DFT results

DFT-PBEsol predicts that a B_{Ge} center (site 2 of 3) in Ge3Zr2TiO9 [P3] (substituted fraction x = 1/9) has a substitution energy of 0.7 eV.
MACE-MPA-0+D3(BJ) (machine-learned potential) gives Cl substituting for S (next to 1 Pt and 2 Sn) in Sn2PtS6 [C2/m] (1 in 18) a substitution energy of -0.3 eV.
DFT-PBEsol gives K3Pb2Cl8 [P-1] a formation energy of -1.4 eV per atom.
DFT-r2SCAN predicts that the (100) ZnMnCr2F8 surface [C2/m] (t_film = 6.8 Å) (remark: not the ground state) has a net magnetic moment of 1.1 μB per atom.
PBE0-1/3 predicts that a neutral Cd_{Te} center (next to 4 Hg) in ordered Cd0.2Hg0.8Te [I-4] (30 atoms/cell) has a calculated widest gap near the Fermi level of 0.966 eV. In the lab, undoped Cd0.2Hg0.8Te (alloy, F-43m) shows a band gap of 0.16 eV (298 K, optical absorption).
DFT-HSE06 predicts that a neutral Sb vacancy (7-fold site) in CaCu6Sb4 [P3] (33-atom cell, from the pure elements) (remark: doubtful: it includes the strain energy of another functional's geometry) has a formation energy of 0.2 eV.
PBEsol+DMFT predicts that a Zr_{Sc} center in CrScMgS4 [Imma] (substituted fraction x = 1/4) has a largest lasting moment of a d shell in the paramagnet of 3.317 μB and a largest instantaneous moment of a d shell of 3.500 μB.
HSEsol+SOC gives the (110) AgYMg2 surface [F-43m] (t_film = 7.4 Å) a density of states within about 0.2 eV of the Fermi level of 0.638 states/eV per atom.
DFT-PBEsol gives a Co_{Ni} center in NiRh2LaB [P2/m] (substituted fraction x = 1/6) a density of states within about 0.4 eV of the Fermi level of 0.240 states/eV per atom.
r²SCAN+rVV10 predicts that an I_{Se} center (next to 2 Mg) in MgCa2BaSe4 [Cmcm] (doped with 12.5% iodine) (remark: doubtful: the moment doesn't fit the electron count, so bands are partly filled on this k-mesh) has a net spin moment of the cell of 0.878 μB and a largest spin moment on one atom of 0.176 μB.
PBEsol+SOC gives Cu substituting for Si in Mg2SiO4 [Fd-3m] (1 in 8) a calculated widest gap near the Fermi level of 4.139 eV and a calculated gap between filled and empty levels of 0.332 eV. In experiments on undoped Mg2SiO4 (forsterite, Pnma), the band gap is 8.4 eV (single crystal).
PBEsol+DMFT predicts that V5Se4 [I4/m] has a largest lasting moment of a d shell in the paramagnet of 0.376 μB and a largest instantaneous moment of a d shell of 1.937 μB.
rVV10 gives ScLiI4 [C2/m] (remark: doubtful) a mean electron effective mass of 1.31 electron masses.
vdW-DF3-opt2 predicts that Sn3InCuAu [P3m1] has a density of states within about 0.4 eV of the Fermi level of 0.395 states/eV per atom.
DFT-HSE06 predicts that Co substituting for Ni in Cr2NiB2 [Immm] (1 in 7) has a substitution energy of 0.5 eV.
DFT-PBEsol gives a Sn_{Ga} center in Ga2Ru2Sc [P4/mbm] (substituted fraction x = 1/12) a density of states within about 0.4 eV of the Fermi level of 0.439 states/eV per atom.
DFT-r2SCAN predicts that a neutral O_{i} center in Y4Si3 [I-43d] (28-atom cell, Si-rich growth conditions) has a formation energy of -3.8 eV.
DFT-HSE06 gives a neutral Mo_{W} center (site 3 of 3) in MoW6Ta [P4/mmm] (32 atoms/cell) a density of states within about 0.4 eV of the Fermi level of 0.309 states/eV per atom.
MS-PBEl gives Hf3C2 [R-3m] (remark: doubtful: it includes the strain energy of another functional's geometry) a formation energy of -0.8 eV per atom.
DFT-r2SCAN gives a neutral P_{As} center (site 1 of 3) in ordered AlP0.25As0.75 [R3m] (32-atom simulation cell, with respect to the elemental phases) a formation energy of -0.2 eV.
HSE12 predicts that a (11-20) slab of CsAuF6 (cesium hexafluoroaurate) [R-3m] (t_film = 16.1 Å) (remark: doubtful: it includes the strain energy of another functional's geometry) has a surface energy of 0.1 J/m².
PET-OMat-S (machine-learned potential) gives a Zn_{Ni} center in NiCr3 [Pm-3n] (substituted fraction x = 1/8) a substitution energy of 0.5 eV.
DFT-PBEsol gives a neutral Zr vacancy in ZrCo4P2 [P42/mnm] (28-atom cell) a density of states within about 0.4 eV of the Fermi level of 1.074 states/eV per atom, a net spin moment of the cell of 0.000 μB and a largest spin moment on one atom of 0.000 μB.
rVV10 predicts that a neutral V_{O} center in FeK2O6I [Fm-3m] (40-atom simulation cell, with respect to the elemental phases) (remark: not the ground state; doubtful: it includes the strain energy of another functional's geometry) has a formation energy of 0.9 eV.